* H3O⁺-assisted Ge–O cleavage by aqueous HF in Ge(OH)3-OSiH3 (a cluster model of oxidized SiGe), with 3 extra water molecules treated explicitly, 1 mol L⁻¹ preassembled etchant, via an associative pathway: PBE0-D3(BJ)/SMD//B3LYP-D4 (remark: this method missed its lab check; the change with temperature is unreliable) log10 of the Eyring rate per bond in s⁻¹ (80 °C, 1 mol/L of preassociated etchant) 5.0
* HF2⁻-induced rupture of the Si–C bond of Si(OH)3-C(SiH3)3 (a molecular model of SiC or SiCO) in aqueous media, associative attack at 1 molar etchant, with 3 more water molecules included explicitly: LC-ωPBE-D3(BJ)/SMD//B3LYP-D4 (remark: this method missed its lab check; the change with temperature is unreliable) log10 of the Eyring rate per bond in s⁻¹ (80 °C, 1 mol/L of etchant) -3.8
* aqueous Si–N hydrolysis (cluster: Si(CH3)3-NHSiH3, model for: SiCN, reagent: H2O, assisting species: H3PO4), with 3 extra water molecules treated explicitly, 1 mol L⁻¹ etchant, direct pathway involving no adduct: ωB97M-V/C-PCM//B3LYP-D4 (remark: this method missed its lab check; the change with temperature is unreliable; ωB97M-V's Si-N barriers are far below those from measured etch rates) log10 of the Eyring rate per bond in s⁻¹ (80 °C, 1 mol/L of etchant) 1.9, log10 of the Eyring rate per bond in s⁻¹ (160 °C, 1 mol/L of etchant) 2.1
* the aqueous cleavage of the Si-N bond of Si(NH2)3-N(SiH3)2 (a cluster model of silicon nitride) by HF, 3 further explicit waters, etchant at 1 mol/L, associative path: PBE0-D3(BJ)/SMD//B3LYP-D4 (remark: this method missed its lab check; the change with temperature is unreliable; probably overstates the barrier, as another protonated group would leave first; ωB97M-V's Si-N barriers are far below those from measured etch rates) log10 of the Eyring rate per bond in s⁻¹ (80 °C, 1 mol/L of etchant) 1.7
* aqueous cleavage of the Si-O bond of SiH(SiH3)2-OH (a cluster model of silicon) by F⁻, associative attack at 1 molar etchant, with 3 more water molecules included explicitly: ωB97M-V/C-PCM//B3LYP-D4 (remark: this method missed its lab check; the change with temperature is unreliable) log10 of the Eyring rate per bond in s⁻¹ (80 °C, 1 mol/L of etchant) -0.9
* aqueous cleavage of the Sn-O bond of Sn(OH)3-OGa(OH)2(H2O) (a cluster model of an oxide of In, Ga, Zn or Sn, such as IGZO or ITO) by acid hydrolysis with H3O⁺, 3 additional explicit water molecules, 1 M etchant, hydrolysis: ωB97M-V/C-PCM//B3LYP-D4 (remark: this method missed its lab check; the change with temperature is unreliable; the metal has fewer neighbors than in many solids, so may react far more easily than its film; the metal may hold too few waters; ωB97M-V's barriers on metals are below measured ones; forms with a further bridge, which can be much lower, were left out) log10 of the Eyring rate per bond in s⁻¹ (80 °C, 1 mol/L of etchant) 6.3, log10 of the Eyring rate per bond in s⁻¹ (160 °C, 1 mol/L of etchant) 7.5
* aqueous cleavage of the Si-O bond of Si(OH)2-O in the ring Si(OH)2O(SiH2O)3 (a cluster model of SiO2) by HF2⁻, associative attack at 1 molar etchant, with 3 more water molecules included explicitly: ωB97M-V/C-PCM//B3LYP-D4 (remark: this method missed its lab check; the change with temperature is unreliable) log10 of the Eyring rate per bond in s⁻¹ (80 °C, 1 mol/L of etchant) 4.7
* the aqueous oxidation of the Si-H bond of Si(OSiH3)2(SiH3)-H (a cluster model of silicon's native oxide) by HO2⁻, 3 further explicit waters, etchant at 1 mol/L, multistep oxidation: LC-ωPBE-D3(BJ)/SMD//B3LYP-D4 (remark: this method missed its lab check; the change with temperature is unreliable) log10 of the Eyring rate per bond in s⁻¹ (80 °C, 1 mol/L of etchant) 0.4
* the aqueous cleavage of the Nb-O bond of NbO(OH)2-ONbO(OH)2 (a cluster model of Nb2O5) by H2O2 (keeping its O-O bond), 3 further explicit waters, etchant at 1 mol/L, a path on which the metal first binds the new group: LC-ωPBE-D3(BJ)/SMD//B3LYP-D4 (remark: this method missed its lab check; the change with temperature is unreliable; the metal has fewer neighbors than in many solids, so may react far more easily than its film; the metal may hold too few waters; ωB97M-V's barriers on metals are below measured ones; forms with a further bridge, which can be much lower, were left out) log10 of the Eyring rate per bond in s⁻¹ (80 °C, 1 mol/L of etchant) 10.5
* aqueous cleavage of the Si-O bond of Si(CH3)2(OSi(CH3)3)-OSi(CH3)3 by OH⁻, associative attack at 1 molar etchant, with 3 more water molecules included explicitly: PBE0-D3(BJ)/SMD//B3LYP-D4 (remark: this method missed its lab check; the change with temperature is unreliable) log10 of the Eyring rate per bond in s⁻¹ (80 °C, 1 mol/L of etchant) -3.6
* aqueous-phase Si–O bond scission by HF + H3O⁺ in the SiO2 model cluster Si(OH)2F-OSiH3, with 3 extra water molecules treated explicitly, 1 mol L⁻¹ preassembled etchant, via an associative pathway: PBE0-D3(BJ)/SMD//B3LYP-D4 (remark: this method missed its lab check; the change with temperature is unreliable) log10 of the Eyring rate per bond in s⁻¹ (80 °C, 1 mol/L of preassociated etchant) 2.6
* Al-O bond-breaking reaction in wet etching of Al silicate (cluster model [Al(OH)3-OSi(OH)3]⁻) by aqueous H3PO4, 3 additional explicit waters, etchant concentration 1 mol/L, via initial coordination of the entering group to the metal: PBE0-D3(BJ)/SMD//B3LYP-D4 (remark: this method missed its lab check; the change with temperature is unreliable; the metal has fewer neighbors than in many solids, so may react far more easily than its film; the metal may hold too few waters; ωB97M-V's barriers on metals are below measured ones; forms with a further bridge, which can be much lower, were left out) log10 of the Eyring rate per bond in s⁻¹ (80 °C, 1 mol/L of etchant) 5.5, log10 of the Eyring rate per bond in s⁻¹ (160 °C, 1 mol/L of etchant) 6.6
* Ge–O bond cleavage by aqueous F⁻ in GeF3-OSiH3 (a cluster model of SiGe oxide), associative attack at 1 molar etchant, with 3 more water molecules included explicitly: PBE0-D3(BJ)/SMD//B3LYP-D4 (remark: this method missed its lab check; the change with temperature is unreliable) log10 of the Eyring rate per bond in s⁻¹ (80 °C, 1 mol/L of etchant) 5.1
* oxidative attack of H2O2 on the Si–Si bond of Si(SiH3)2(OH)–SiH3 (a cluster representing silicon) in water, 2 extra explicit H2O, [etchant] = 1 M, multistep oxidation pathway: PBE0-D3(BJ)/SMD//B3LYP-D4 (remark: this method missed its lab check; the change with temperature is unreliable) log10 of the Eyring rate per bond in s⁻¹ (80 °C, 1 mol/L of etchant) -2.9
* the aqueous cleavage of the Si-N bond of Si(OH)3-N(CH3)2 (a cluster model of SiCN) by F⁻, 3 further explicit waters, etchant at 1 mol/L, associative path: PBE0-D3(BJ)/SMD//B3LYP-D4 (remark: this method missed its lab check; the change with temperature is unreliable; ωB97M-V's Si-N barriers are far below those from measured etch rates) log10 of the Eyring rate per bond in s⁻¹ (80 °C, 1 mol/L of etchant) 3.0
* the aqueous cleavage of the Si-Cl bond of SiH3-Cl by acid hydrolysis with H3O⁺, 3 further explicit waters, etchant at 1 mol/L, associative path: DLPNO-CCSD(T)/CBS//B3LYP-D4 plus ωB97M-V/SMD solvation (remark: this method missed its lab check; the change with temperature is unreliable; probably too high, as the hydronium must stay beside the bond) log10 of the Eyring rate per bond in s⁻¹ (80 °C, 1 mol/L of etchant) 0.6, log10 of the Eyring rate per bond in s⁻¹ (160 °C, 1 mol/L of etchant) 1.2
* H3O⁺-promoted hydrolysis of the Si–N bond of the Si3N4 model cluster Si(OH)3-NH2 in water, associative attack at 1 molar etchant, with 6 more water molecules included explicitly: r2SCAN-D4/SMD//B3LYP-D4 (remark: this method missed its lab check; the change with temperature is unreliable; ωB97M-V's Si-N barriers are far below those from measured etch rates) log10 of the Eyring rate per bond in s⁻¹ (80 °C, 1 mol/L of etchant) 9.7, log10 of the Eyring rate per bond in s⁻¹ (160 °C, 1 mol/L of etchant) 9.7
* aqueous cleavage of the Hf-O bond of Hf(OH)3-OZr(OH)3 (a cluster model of doped or mixed HfO2) by HF with H3O⁺, 3 additional explicit water molecules, 1 M preassociated etchant, incoming ligand binds to the metal first: PBE0-D3(BJ)/SMD//B3LYP-D4 (remark: this method missed its lab check; the change with temperature is unreliable; another path, with a much lower barrier, may be taken instead; the metal has fewer neighbors than in many solids, so may react far more easily than its film; the metal may hold too few waters; ωB97M-V's barriers on metals are below measured ones; forms with a further bridge, which can be much lower, were left out) log10 of the Eyring rate per bond in s⁻¹ (80 °C, 1 mol/L of preassociated etchant) 3.2
* the aqueous cleavage of the Si-O bond of Si(CH=CH2)(OH)2-OSiH3 (a cluster model of a low-k film or a silane's monolayer) by F⁻, 3 further explicit waters, etchant at 1 mol/L, associative path: LC-ωPBE-D3(BJ)/SMD//B3LYP-D4 (remark: this method missed its lab check; the change with temperature is unreliable) log10 of the Eyring rate per bond in s⁻¹ (80 °C, 1 mol/L of etchant) 0.7
* aqueous-phase scission of the tantalum–oxygen bond in TaO(OH)2-OTaO(OH)2 (a molecular model for Ta2O5) by H2O2 (whose oxygen–oxygen bond stays intact), 3 additional explicit waters, etchant concentration 1 mol/L, via initial coordination of the entering group to the metal: r2SCAN-D4/SMD//B3LYP-D4 (remark: this method missed its lab check; the change with temperature is unreliable; the metal has fewer neighbors than in many solids, so may react far more easily than its film; the metal may hold too few waters; ωB97M-V's barriers on metals are below measured ones; forms with a further bridge, which can be much lower, were left out) log10 of the Eyring rate per bond in s⁻¹ (80 °C, 1 mol/L of etchant) 4.0
* the aqueous cleavage of the Si-H bond of Si(GeH3)(OH)2-H (a cluster model of SiGe) by water, 3 further explicit waters, in pure water, associative path: PBE0-D3(BJ)/SMD//B3LYP-D4 (remark: this method missed its lab check; the change with temperature is unreliable) log10 of the Eyring rate per bond in s⁻¹ (80 °C, in pure water) -1.6, log10 of the Eyring rate per bond in s⁻¹ (160 °C, in pure water) -0.5
* Si–N bond cleavage in the silicon nitride cluster model Si(OH)3-NHSiH3 by two HF molecules in aqueous solution, with 3 extra water molecules treated explicitly, 1 mol L⁻¹ preassembled etchant, via an associative pathway: PBE0-D3(BJ)/SMD//B3LYP-D4 (remark: this method missed its lab check; the change with temperature is unreliable; ωB97M-V's Si-N barriers are far below those from measured etch rates) log10 of the Eyring rate per bond in s⁻¹ (80 °C, 1 mol/L of preassociated etchant) 5.6
* the aqueous oxidation of the Ge-Ge bond of Ge(GeH3)F2-GeH3 (a cluster model of germanium) by HO2⁻, 3 further explicit waters, etchant at 1 mol/L, multistep oxidation: ωB97M-V/C-PCM//B3LYP-D4 (remark: this method missed its lab check; the change with temperature is unreliable; probably too high, as this functional overestimates saddles with a long O-O bond; ωB97M-V's barriers for Ge and SiGe are far above those from measured etch rates) log10 of the Eyring rate per bond in s⁻¹ (80 °C, 1 mol/L of etchant) -1.5
* the aqueous cleavage of the Si-N bond of Si(OH)3-N(CH3)2 (a cluster model of SiCN) by OH⁻, 3 further explicit waters, etchant at 1 mol/L, associative path: PBE0-D3(BJ)/SMD//B3LYP-D4 (remark: this method missed its lab check; the change with temperature is unreliable; ωB97M-V's Si-N barriers are far below those from measured etch rates) log10 of the Eyring rate per bond in s⁻¹ (80 °C, 1 mol/L of etchant) 4.2
* Ga-O bond cleavage by H3PO4 in aqueous solution in Ga(OH)2(H2O)-OZn(OH)(H2O)2 (a cluster model for In, Ga, Zn or Sn oxides such as IGZO or ITO), 3 additional explicit waters, etchant concentration 1 mol/L, via initial coordination of the entering group to the metal: r2SCAN-D4/SMD//B3LYP-D4 (remark: this method missed its lab check; the change with temperature is unreliable; the metal has fewer neighbors than in many solids, so may react far more easily than its film; the metal may hold too few waters; ωB97M-V's barriers on metals are below measured ones; forms with a further bridge, which can be much lower, were left out) log10 of the Eyring rate per bond in s⁻¹ (80 °C, 1 mol/L of etchant) 6.6, log10 of the Eyring rate per bond in s⁻¹ (160 °C, 1 mol/L of etchant) 7.8
* aqueous Ga-N scission with NH3 as the etching species (Ga(OH)2(H2O)-NHGa(OH)2(H2O) cluster for GaN), 3 additional explicit waters, etchant concentration 1 mol/L, via initial coordination of the entering group to the metal: LC-ωPBE-D3(BJ)/SMD//B3LYP-D4 (remark: this method missed its lab check; the change with temperature is unreliable; the metal has fewer neighbors than in many solids, so may react far more easily than its film; the metal may hold too few waters; ωB97M-V's barriers on metals are below measured ones; forms with a further bridge, which can be much lower, were left out) log10 of the Eyring rate per bond in s⁻¹ (80 °C, 1 mol/L of etchant) 3.2
* the aqueous cleavage of the Si-N bond of Si(OH)3-NHSiF3 (a cluster model of silicon nitride) by HF with H3O⁺, 3 further explicit waters, etchant at 1 mol/L, its parts already together, associative path: PBE0-D3(BJ)/SMD//B3LYP-D4 (remark: this method missed its lab check; the change with temperature is unreliable; ωB97M-V's Si-N barriers are far below those from measured etch rates) log10 of the Eyring rate per bond in s⁻¹ (80 °C, 1 mol/L of preassociated etchant) 2.8
* the aqueous cleavage of the B-O bond of [B(OH)3-OSiH3]⁻ (a cluster model of borosilicate glass) by acid hydrolysis with H3O⁺, 3 further explicit waters, etchant at 1 mol/L, dissociative path: PBE0-D3(BJ)/SMD//B3LYP-D4 (remark: this method missed its lab check; the change with temperature is unreliable) log10 of the Eyring rate per bond in s⁻¹ (80 °C, 1 mol/L of etchant) 7.4, log10 of the Eyring rate per bond in s⁻¹ (160 °C, 1 mol/L of etchant) 8.4
* aqueous cleavage of the Si-O bond of Si(CH3)3-OSi(OH)3 (a cluster model of a silylated oxide or low-k film) by HO2⁻ (keeping its O-O bond), associative attack at 1 molar etchant, with 3 more water molecules included explicitly: ωB97M-V/C-PCM//B3LYP-D4 (remark: this method missed its lab check; the change with temperature is unreliable) log10 of the Eyring rate per bond in s⁻¹ (80 °C, 1 mol/L of etchant) 1.4
* aqueous-phase water attack on the phosphosilicate glass (PSG) model cluster PO(OH)2-OSi(OH)3 with rupture of the P–O bond, 3 additional explicit water molecules, pure water, associative mechanism: ωB97M-V/C-PCM//B3LYP-D4 (remark: this method missed its lab check; the change with temperature is unreliable) log10 of the Eyring rate per bond in s⁻¹ (80 °C, in pure water) -9.2, log10 of the Eyring rate per bond in s⁻¹ (160 °C, in pure water) -5.6
* aqueous Ge-O scission with HCl as the etching species (Ge(OGeH3)(OH)2-OGeH3 cluster for GeO2), with 3 extra water molecules treated explicitly, 1 mol L⁻¹ preassembled etchant, via an associative pathway: LC-ωPBE-D3(BJ)/SMD//B3LYP-D4 (remark: this method missed its lab check; the change with temperature is unreliable) log10 of the Eyring rate per bond in s⁻¹ (80 °C, 1 mol/L of preassociated etchant) 7.7
* aqueous cleavage of the Si-N bond of Si(OH)3-N(SiH3)2 (a cluster model of silicon nitride) by HO2⁻ (keeping its O-O bond), associative attack at 1 molar etchant, with 3 more water molecules included explicitly: LC-ωPBE-D3(BJ)/SMD//B3LYP-D4 (remark: this method missed its lab check; the change with temperature is unreliable; ωB97M-V's Si-N barriers are far below those from measured etch rates) log10 of the Eyring rate per bond in s⁻¹ (80 °C, 1 mol/L of etchant) 2.0